First-principles data

We ran r2SCAN on As4Hf2NiPd3Zr (No. 6) and found that its electrons per atom (filled shells, Hf 5d) is 3.1, its band centre from the Fermi level (filled shells, Hf 5d) is -3.27 eV, its electrons per atom (filled shells, Zr 4d) is 3.0, its band centre from the Fermi level (filled shells, Zr 4d) is -3.04 eV, its electrons per atom (filled shells, Ni 3d) is 8.9 and its band centre from the Fermi level (filled shells, Ni 3d) is -2.06 eV.

When LaZnSi (Pmmm) is calculated with r2SCAN, the field gradient Vzz (Zn) is 4.25 ×10²¹ V/m², the field gradient's asymmetry (Zn) is 0.39, the quadrupole coupling size (Zn) is 12.5 MHz, the highest NQR line (Zn) is 3.66 MHz, the field gradient Vzz (Si) is 1.74 ×10²¹ V/m² and the field gradient's asymmetry (Si) is 0.47.

When Al5Ga2La2 (No. 123) is calculated with r2SCAN, the nearest neighbours (Ga–Ga) is 2.45 Å, the nearest neighbours (Ga–Al) is 2.65 Å, the nearest neighbours (La–Al) is 3.04 Å and the nearest neighbours (La–Ga) is 3.27 Å.

When SrLa2Pt (R3m) is calculated with r2SCAN, the density is 5.73 g/cm³.

When Rb3Li2AgF9 (P-3m1) is calculated with r2SCAN, the volume is 15 Å³/atom.

We ran r2SCAN+rVV10 shifted to the HSE06 gap on CaI6Sr2 (No. 12) and found that its onset of direct absorption at 1 per μm is 5.24 eV, its calculated onset above band gap is 0.69 eV, its onset of direct absorption at 10 per μm is 5.44 eV, its direct absorption at 589 nm is 0.00 per μm and its efficiency of an ideal solar cell 0.5 μm thick by direct absorption is 0.0 %.

We ran r2SCAN on PtRh5Te8 (F-43m) and found that its mean Bader charge (Pt) is -0.53 e, its mean Bader charge (Rh) is -0.22 e and its mean Bader charge (Te) is 0.20 e.

When GaHf2Te4 (No. 12) is calculated with r2SCAN+rVV10, the states at Fermi level with spin-orbit coupling is 0.36 per eV per atom.

We ran r2SCAN+rVV10 on C9H14CdKN3O10 (No. 2) and found that its electrons per atom (filled shells, O 2p) is 4.8, its band centre from the valence band top (filled shells, O 2p) is -2.83 eV, its electrons per atom (filled shells, N 2p) is 3.8, its band centre from the valence band top (filled shells, N 2p) is -5.06 eV, its electrons per atom (filled shells, H 1s) is 0.6 and its band centre from the valence band top (filled shells, H 1s) is -5.20 eV.

We ran r2SCAN+U on CdF8Li2Mo (No. 12) and found that its electron mass (at 3° from the normal to the bc plane) is 24 m_e and its electron mass (along b) is 25 m_e.

When K2Np2Se5 (Cmce) is calculated with r2SCAN+rVV10, the site moments (Np) is 3.11 μB.

When Hf3Mn2S8 (No. 12) is calculated with r2SCAN, the shear modulus is 29.2 GPa, the Young's modulus is 75.5 GPa, the Poisson ratio is 0.29, the density is 5.37 g/cm³, the hydrostatic bulk modulus is 56.4 GPa and the universal anisotropy index is 1.3.

We ran r2SCAN on InMgY2 (No. 123) and found that its electrons per atom (filled shells, Y 4d) is 2.3, its band centre from the Fermi level (filled shells, Y 4d) is -1.38 eV, its electrons per atom (filled shells, In 5s) is 1.2, its band centre from the Fermi level (filled shells, In 5s) is -5.71 eV, its electrons per atom (filled shells, In 5p) is 2.5 and its band centre from the Fermi level (filled shells, In 5p) is -1.89 eV.

When FeO8P2V (No. 1) is calculated with r2SCAN+U, the elastic constant (C11) is 172 GPa, the elastic constant (C12) is 146 GPa, the elastic constant (C13) is 112 GPa, the elastic constant (C22) is 193 GPa, the elastic constant (C23) is 111 GPa and the elastic constant (C33) is 229 GPa.

When NiPtRu2 (No. 51) is calculated with HSE06, the calculated band gap is 0.0 eV.

We ran r2SCAN shifted to the HSE06 gap on InO8Rh3Sr2 (No. 160) and found that its onset of direct absorption at 1 per μm is 3.19 eV, its calculated onset above band gap is 0.19 eV, its onset of direct absorption at 10 per μm is 3.43 eV, its direct absorption at 589 nm is 0.00 per μm and its efficiency of an ideal solar cell 0.5 μm thick by direct absorption is 3.1 %.

We ran r2SCAN+rVV10 shifted to the HSE06 gap on Br6Hg2Sn (No. 2) and found that its refractive index at long wavelengths is 2.21, its electronic permittivity is 4.91, its refractive index at 589 nm is 2.38, its birefringence at long wavelengths is 0.190, its birefringence at 589 nm is 0.185 and its onset of direct absorption at 1 per μm is 2.63 eV.

When Co9HfY2 (No. 166) is calculated with r2SCAN, the volume is 14 Å³/atom.

We ran r2SCAN on one-dimensional long-period superstructure PdCu3 (P4/mmm) and found that its bulk modulus is 169 GPa.

We ran r2SCAN on Ba2BiIn3Pd4 (No. 115) and found that its colour CIELAB (L*) is 84, its colour CIELAB (a*) is -1, its colour CIELAB (b*) is 23 and its colour CIELAB (C*) is 23.

We ran r2SCAN + SOC on AcNaSr2Te4 (No. 10) and found that its valence spin splitting is 0.00 meV, its valence spin splitting coefficient α is 0.00 eV Å, its conduction spin splitting is 0.00 meV and its conduction spin splitting coefficient α is 0.00 eV Å.

When La2MgO6Ti (No. 148) is calculated with r2SCAN shifted to the HSE06 gap, the refractive index at 589 nm (across c) is 2.18 and the refractive index at 589 nm (along c) is 2.13.

We ran HSE06 on AcAlCaS4 (No. 11) and found that its calculated least direct gap is 3.02 eV, its calculated band gap with spin-orbit coupling is 2.78 eV and its calculated least direct gap with spin-orbit coupling is 3.03 eV.

When the 99Ru Mössbauer effect in IrO6RuSr2 (No. 148) is calculated with r2SCAN, the isomer shift against Ru metal (Ru) is -0.23 mm/s, the quadrupole coupling (Ru) is -0.04 mm/s, the field gradient Vzz (Ru) is -0.56 ×10²¹ V/m² and the field gradient's asymmetry (Ru) is 0.00.

When LuO3Y (No. 194) is calculated with r2SCAN, the electron mass (in the ab plane) is 0.39 m_e and the electron mass (along c) is 0.65 m_e.

When BaSr6Mg6 (Immm) is calculated with r2SCAN, the mean Bader charge (Ba) is 0.85 e, the mean Bader charge (Sr) is 1.00 e and the mean Bader charge (Mg) is -1.14 e.

When Al6Au2Pd (No. 71) is calculated with r2SCAN, the electrons per atom (filled shells, Pd 4d) is 9.3, the band centre from the Fermi level (filled shells, Pd 4d) is -4.40 eV, the electrons per atom (filled shells, Au 5d) is 9.5, the band centre from the Fermi level (filled shells, Au 5d) is -6.22 eV, the electrons per atom (filled shells, Al 3p) is 2.1 and the band centre from the Fermi level (filled shells, Al 3p) is -3.64 eV.

When BH4NO8P2Zn (No. 2) is calculated with r2SCAN, the bulk over shear modulus is 2.13, the longitudinal sound speed is 5.26 km/s, the transverse sound speed is 2.82 km/s, the mean sound speed is 3.15 km/s, the Debye temperature is 431 K and the minimum lattice thermal conductivity is 1.3 W/(m K).

When C13H8BrClFNO (No. 2) is calculated with r2SCAN+rVV10 shifted to the HSE06 gap, the calculated onset above band gap is 0.05 eV, the onset of direct absorption at 10 per μm is 3.04 eV, the direct absorption at 589 nm is 0.00 per μm and the efficiency of an ideal solar cell 0.5 μm thick by direct absorption is 3.9 %.

When BeI5Y4 (No. 12) is calculated with r2SCAN+rVV10, the states at Fermi level with spin-orbit coupling is 0.31 per eV per atom.

When CaY2Co (P4/mmm) is calculated with r2SCAN, the formation energy is 0.0 eV/atom.

We ran r2SCAN+rVV10 on Ag2Cl6LaTl (No. 146) and found that its mean Bader basin volume (Tl) is 32.3 Å³, its mean Bader basin volume (Ag) is 19.4 Å³, its mean Bader basin volume (La) is 21.5 Å³ and its mean Bader basin volume (Cl) is 30.8 Å³.